DFT results

C₄Hf₃Nb in #47; r2SCAN; ΔEf -1.08 eV per atom
Mo₅Ta₃ in #123; r²SCAN+D3(BJ)+SOC; calculated electronic band gap 0.00 eV
RbScSe₂ in #166; SevenNet-l3i5 (machine-learned potential); V/N 27.9 Å3/atom
FrHNi in #63, with the lattice vectors of FrPdH; BEEF-vdW; calculated electronic band gap 0.00 eV